First-principles data

When rosiaite-type CaSb2O6 (-4.5% equibiaxial strain in (0001), other strain components zero) is calculated with rev-vdW-DF2 (remark: doubtful), the hole mass (harmonic mean over directions) is 2.479 m_e. When ZnCdSn3O8 [Cm] is calculated with WC (remark: doubtful), the hole mass (harmonic mean over directions) is 2.675 m_e. When TiGe3C4 [R3m] is calculated with r²SCAN, the hole mass (harmonic mean over directions) is 0.499 m_e. When CaMgS2 [Cmcm] is calculated with r²SCAN (remark: doubtful), the hole mass (harmonic mean over directions) is 0.560 m_e. We ran r²SCAN on In2CH2 [P-3m1] (remark: doubtful) and found that its hole mass (harmonic mean over directions) is 0.275 m_e. We ran r²SCAN on BaAl2Se2Te2 [Cccm] and found that its hole mass (harmonic mean over directions) is 0.690 m_e. We ran DFT-LDA on In2Ga2AlN5 [R3m] and found that its hole mass (harmonic mean over directions) is 0.319 m_e. When Sc2S2Se [Immm] is calculated with DFT-LDA, the hole mass (harmonic mean over directions) is 0.290 m_e. When YHf2NbO8 (yttrium hafnium niobium oxide) [I-4] is calculated with GGA-PBEsol, the hole mass (harmonic mean over directions) is 1.831 m_e. When SrIn2P2 (strontium indium phosphide) [R-3m] is calculated with r²SCAN, the hole mass (harmonic mean over directions) is 0.141 m_e, the shear modulus (Hill average) is 37.40 GPa, the Young's modulus (Hill average) is 92.04 GPa, the elastic constant C11 is 114.3 GPa and the elastic constant C12 is 26.14 GPa. When Li2TiO3 [Imm2] is calculated with r²SCAN, the hole mass (harmonic mean over directions) is 1.435 m_e. When CsLiSe (cesium lithium selenide) [P-6m2] is calculated with DFT-LDA (remark: doubtful), the hole mass (harmonic mean over directions) is 1.145 m_e. We ran r²SCAN on TlCu3SeS [C2/m] and found that its hole mass (harmonic mean over directions) is 0.551 m_e and its highest zone-centre vibration of the computed cell is 319.1 cm⁻¹. We ran AM05 on Cs2AgPBr6 [Fm-3m] and found that its hole mass (harmonic mean over directions) is 0.376 m_e. When LaSc2O4I [P4/mmm] is calculated with DFT-LDA (remark: doubtful: the cell isn't fully relaxed), the hole mass (harmonic mean over directions) is 0.523 m_e. We ran MS0 on Ba2Bi2O2Te2S [C2/m] (remark: doubtful) and found that its hole mass (harmonic mean over directions) is 0.391 m_e. We ran HSE on Cs3KAu2AsP [Pm] and found that its hole mass (harmonic mean over directions) is 1.263 m_e and its energy of mixing from Cs3KAu2P2 and Cs3KAu2As2 in the Pm structure is 2.709 meV/atom. When Li2HfBr6 (lithium hafnium bromide) [P-31m] is calculated with rVV10, the hole mass (harmonic mean over directions) is 0.828 m_e, the shear modulus (Hill average) is 9.91 GPa, the Young's modulus (Hill average) is 25.16 GPa, the elastic constant C11 is 43.77 GPa and the elastic constant C12 is 13.60 GPa. We ran r²SCAN on CsRbAlGaS4 [C2] and found that its hole mass (harmonic mean over directions) is 1.952 m_e, its highest zone-centre vibration of the computed cell is 476.4 cm⁻¹ and its energy of mixing from CsRbAl2S4 and CsRbGa2S4 in the C2 structure is 1.351 meV/atom. When Cu2ZnI3Cl [Cm] is calculated with HSE, the hole mass (harmonic mean over directions) is 0.734 m_e and the energy of mixing from Cu2ZnI4 and Cu2ZnCl4 in the P-42m structure is 12.15 meV/atom. When CdZn3S2Se2 [P3m1] is calculated with GGA-PBEsol, the hole mass (harmonic mean over directions) is 0.288 m_e, the shear modulus (Hill average) is 25.81 GPa, the Young's modulus (Hill average) is 68.53 GPa, the elastic constant C11 is 101.5 GPa and the elastic constant C12 is 50.77 GPa. When CsKZn2P2 (cesium potassium zinc phosphide) [P-3m1] is calculated with GGA-PBEsol, the hole mass (harmonic mean over directions) is 0.193 m_e, the shear modulus (Hill average) is 27.97 GPa, the Young's modulus (Hill average) is 68.17 GPa, the elastic constant C11 is 112.6 GPa and the elastic constant C12 is 32.01 GPa. When Ca3Al3Si2TaO14 [P321] is calculated with BEEF-vdW (remark: doubtful), the hole mass (harmonic mean over directions) is 3.228 m_e. We ran WC on Sr2TlInCl2Br4 [Pm] and found that its hole mass (harmonic mean over directions) is 2.140 m_e.